First-principles data

crystal & system & functional & remark & result \\
\hline
Si(100)-(2×1):H,NH$_2$ with one of each on every dimer and all NH$_2$ along the same edge of the row & C atom (in C5H2F6O2; bonded to H and 2 C) of reacted hexafluoroacetylacetone (enol) (inserted into a surface Si-Si bond), surface concentration Γ = 0.85 nm⁻² & r2SCAN+rVV10 & other products may be lower & C–H bond length 1.08 Å; smallest bond length d(C–C) 1.34 Å; largest bonded C–C distance 1.51 Å; vertical distance above the highest heavy atom of the adsorbate-free surface 0.8 Å \\
clean (110) surface of molybdenum & C atom (bonded to 2 H and 2 C; C-C 1.53 to 1.54 Å) of intact adsorbed BuPO3H2, surface concentration Γ = 0.65 nm⁻² & r2SCAN+rVV10 & - & C–H bond length 1.09 Å; vertical distance above the highest heavy atom of the adsorbate-free surface 4.6 Å \\
α-cristobalite SiO$_2$(101) with OSiMe3 and OH coverages of 2.4 and 2.4 nm⁻² & C atom (in a molecule with no bond to the surface; bonded to H and 2 C; one of 4 alike) of intact adsorbed benzotriazole, surface concentration Γ = 0.61 nm⁻² & r2SCAN+rVV10 & one of several forms of this termination & C–H bond length 1.08 Å; smallest bond length d(C–C) 1.38 Å; largest bonded C–C distance 1.41 Å; vertical distance above the highest heavy atom of the adsorbate-free surface 1.3 Å \\
amorphous InGaZnO$_4$ bearing 6.9 OH groups per square nanometer & C atom (in C6H17HfN2O; bonded to 3 H and N; C-N 1.47 Å) of the adsorbed product of the step O-Hf(NEtMe)3* + H2O → O-Hf(NEtMe)2(OH)* + HNEtMe (earlier: Hf(NEtMe)4 binds at O-H and loses NEtMe as HNEtMe), surface concentration Γ = 0.86 nm⁻² & r2SCAN+rVV10 & one small patch, and a learned potential made the glass; the surface is metastable, as it has a lower form; the product may have lower forms & C–H bond length 1.09 Å; vertical distance above the highest heavy atom of the adsorbate-free surface 1.5 Å \\
Ru(0001) with one fcc-bound H atom per top-layer Ru atom & C atom (in C8H23N2Si; bonded to 3 H and C; 4.0 Å above the adsorbate-free surface's top heavy atom; one of 2 alike) of reacted SiH2(NEt2)2 (turned into C8H23N2Si (with H from the slab, on Ru)), surface concentration Γ = 0.63 nm⁻² & r2SCAN+rVV10 & other products may be lower & C–H bond length 1.09 Å; C–C bond length 1.52 Å \\
clean (111) surface of platinum & C atom (in CH3; bonded to 3 H, and to Pt of the surface; one of 3 alike) of the adsorbed product of the step AlMe2* → AlMe* + Me* (earlier: AlMe3 monomer dissociates at its bond to Me), surface concentration Γ = 0.94 nm⁻² & r2SCAN+rVV10 & one Me had left the Al atom beforehand, which the equation doesn't show; the program warned about the relaxation's electronic state; the product may have lower forms & C–H bond length 1.09 Å; C–Pt bond length to the surface 2.04 Å; vertical distance above the highest heavy atom of the adsorbate-free surface 3.2 Å \\
pristine β-Si$_3$N$_4$(0001) & C atom (in C4H10AlO; bonded to H, O and 2 C) of the adsorbed product of the step AlMe2(OiPr) → AlMe(OiPr)* + Me*, surface concentration Γ = 0.67 nm⁻² & r2SCAN+rVV10 & the surface is metastable, as it has a lower form; the product may have lower forms & C–H bond length 1.09 Å; C–O bond length 1.49 Å; C–C bond length 1.51 Å; vertical distance above the highest heavy atom of the adsorbate-free surface 2.4 Å \\
amorphous HfO$_2$ bearing 6.7 OH groups per square nanometer & C atom (bonded to 3 H and B; one of 3 alike) of intact adsorbed BMe3, surface concentration Γ = 0.84 nm⁻² & r2SCAN+rVV10 & one small patch, and a learned potential made the glass & C–H bond length 1.10 Å; C–B bond length 1.62 Å; vertical distance above the highest heavy atom of the adsorbate-free surface 0.6 Å \\
Cu$_2$O(111) (clean surface) & C atom (bonded to 3 H and C) of intact adsorbed acetic acid, surface concentration Γ = 0.81 nm⁻² & r2SCAN+rVV10 & another termination may be more stable; the surface is metastable, as it has a lower form; includes a rearrangement of the slab & C–H bond length 1.09 Å; C–C bond length 1.49 Å; vertical distance above the highest heavy atom of the adsorbate-free surface 3.6 Å \\
GaN(10$\bar{1}$0) (clean surface) & C atom (in C3H7O; bonded to 3 H and C; C-C 1.52 Å) of reacted iPrOH (split into C3H7O (on Ga) and H (on N)), surface concentration Γ = 1.01 nm⁻² & r2SCAN+rVV10 & other products may be lower & C–H bond length 1.09 Å; vertical distance above the highest heavy atom of the adsorbate-free surface 4.0 Å \\
amorphous Al$_2$O$_3$ bearing 7.2 OH groups per square nanometer & C atom (bonded to 2 H, N and C; one of 8 alike) of intact adsorbed Hf(NEt2)4, surface concentration Γ = 0.45 nm⁻² & r2SCAN+rVV10 & one small patch, and a learned potential made the glass; the surface is metastable, as it has a lower form; at best metastable, as a reacted form is lower & C–H bond length 1.10 Å; C–N bond length 1.46 Å; C–C bond length 1.52 Å; vertical distance above the highest heavy atom of the adsorbate-free surface 2.5 Å \\